Ti2PdS6 (P-1), sheet, 1 layer / r2SCAN+D3(BJ) / cleavage energy: 0.4 J/m²
NO2Tl (P3_121, no. 152) / MGGAC / CBM effective mass: 0.97 m0
Cd7S2Se6Zn (Pm, no. 6), tellurium incorporated on the sulfur sublattice (TeS) (next to 3 Cd and 1 Zn), 1 in 4 / DFT-PBEsol / calculated largest spacing between adjacent energy levels near the Fermi level: 0.471 eV / calculated energy gap between occupied and unoccupied states: 0.471 eV
CsHSe (R3m, no. 160), tellurium incorporated on the selenium sublattice (TeSe), 1 in 16 / hybrid DFT (HSE06) / calculated largest spacing between adjacent energy levels near the Fermi level: 3.599 eV / calculated energy gap between occupied and unoccupied states: 3.599 eV
Al3HfNi4 (R-3m, no. 166), neutral nickel monovacancy (VNi) (next to 5 Al, 3 Hf and 6 Ni), 32-atom cell, from the pure elements / optB88-vdW (remark: doubtful: it includes the strain energy of another functional's geometry) / ΔE_f: 0.9 eV
AgNiPt4(110) surface (P4/mmm, no. 123), 5.8 Å film / hybrid DFT (HSE06) / calculated bandgap: 0.0 eV
N2OTi2 (Cmc2_1, no. 36) / DFT-PBEsol / calculated direct band gap: 2.187 eV
BrClTh (P2_1/m, no. 11), iodine incorporated on the bromine sublattice (IBr), 1 in 8 / r2SCAN+D3(BJ) / substitutional energy: 0.7 eV
Mo2Sb3 (C2/m) / HSEsol (remark: doubtful: the average over energy may be far from the value at the Fermi level itself, and can even change the other way) / density of electronic states g(E) within roughly 0.4 eV on either side of the Fermi level: 0.329 states/eV per atom
INdO4Sb2 (P4/mmm, no. 123) / hybrid DFT (HSE06) / net spin moment: 0.4 Bohr magnetons per atom
CuMgO2 (Cmme, no. 67) / mTASK / density of electronic states g(E) within roughly 0.4 eV on either side of the Fermi level: 0.257 states/eV per atom
NaGeF2Br (P21/m) / rev-vdW-DF2 / hole effective mass (harmonic mean over directions): 1.744 m0
In2Al5As7 (Cm), neutral In-on-As antisite (site 7 of 7), 42-atom cell / B3PW91 (remark: doubtful) / calculated largest spacing between adjacent energy levels near the Fermi level: 0.881 eV
Ca2RuSi2 (C2/m, no. 12), germanium incorporated on the silicon sublattice (GeSi) (3-fold site), 1 in 12 / WC / density of electronic states g(E) within roughly 0.4 eV on either side of the Fermi level: 0.529 states/eV per atom
O5Ta2 (Cmmm, no. 65), bismuth incorporated on the tantalum sublattice (BiTa), 25% Bi / hybrid DFT (HSE06) / length of lattice vector a: 3.886 Å / lattice parameter b: 13.20 Å / c-axis lattice parameter: 3.874 Å / average nearest-neighbor distance at the 6-coordinate dopant site: 2.058 Å / volume change per atom: 3.367 %
hexagonal delafossite CuO2Sc, chromium incorporated on the scandium sublattice (CrSc), 12.5% Cr / TASK / total magnetization of the cell: 2.999 μ_B / highest spin magnetic moment among all atomic sites: 3.116 μ_B
Cs2Po5 (C2/m) / DFT-PBEsol / heat of formation: -0.5 eV per atom
C9Ca9Se2Te (P-62m, no. 189) / hybrid DFT (HSE06) / calculated bandgap: 1.8 eV
Sc4Se3Te (Pmmm, no. 47), neutral scandium monovacancy (VSc) (site 1 of 3), 32-atom cell / DFT-PBEsol / density of electronic states g(E) within roughly 0.4 eV on either side of the Fermi level: 0.569 states/eV per atom
MnPt2Se6 (C2/m), sheet, 1 layer / r2SCAN+rVV10 / mean NN distance: 2.492 Å / distance between the outermost atomic planes: 2.752 Å / length of lattice vector a: 3.641 Å / lattice parameter b: 18.82 Å
CuNi (R-3m, no. 166) / r2SCAN+rVV10 / net spin moment: 0.3 Bohr magnetons per atom
Cu4Se7Si2TeZn2 (P1, no. 1) / DFT (r2SCAN) (remark: doubtful) / hole effective mass (harmonic mean over directions): 0.367 m0
Ga7P4As2Sb (Cm), neutral Ga vacancy (site 7 of 7), 42-atom cell / DFT (r2SCAN) / average nearest-neighbor outward relaxation at the defect site: -0.038 Å / maximum change in position of a host atom: 0.156 Å
Al2Fe3Ge (P6_3/mmc, no. 194) / DFT (r2SCAN) / cell volume per atom: 13 Å³/atom
HfMo2O10Zr (P-1, no. 2) / r2SCAN+D3(BJ) / cell volume per atom: 16 Å³/atom
rutile O2Sn (P4_2/mnm, no. 136), zinc incorporated on the tin sublattice (ZnSn), 1 in 8 / LAK (remark: doubtful: it includes the strain energy of another functional's geometry) / substitutional energy: 5.3 eV
TiHf4NbC6 (P3m1), neutral Nb-on-Ti antisite, 48-atom cell, from the pure elements / PET-OMAD-S (machine-learned potential) / ΔE_f: 0.0 eV
Al5As7Ga3Sb (Cm, no. 8), neutral aluminum antisite on the arsenic site (AlAs) (site 6 of 7), 32-atom cell / r2SCAN+D3(BJ) (remark: doubtful: the moment doesn't fit the electron count, so bands are partly filled on this k-mesh) / total magnetization of the cell: 1.083 μ_B / highest spin magnetic moment among all atomic sites: 0.169 μ_B
Cd3MgSe2Te2 (P3m1, no. 156), sulfur incorporated on the selenium sublattice (SSe) (site 1 of 4), 1 in 12 / DFT (r2SCAN) / length of lattice vector a: 4.459 Å / c-axis lattice parameter: 29.12 Å / average nearest-neighbor distance at the 4-coordinate dopant site: 2.593 Å / volume change per atom: -0.511 %
CaGePtSi2 (I4mm, no. 107), zinc incorporated on the germanium sublattice (ZnGe), 1 in 9 / BLYP (remark: doubtful: it includes the strain energy of another functional's geometry) / substitutional energy: 0.0 eV
BTiZr (Cm, no. 8) / mBEEF / heat of formation: -0.4 eV per atom
ScPdGa4 (P21/m), Ge substituting for Ga (5-fold site), 1 in 16 / DFT (r2SCAN) / density of electronic states g(E) within roughly 0.4 eV on either side of the Fermi level: 0.291 states/eV per atom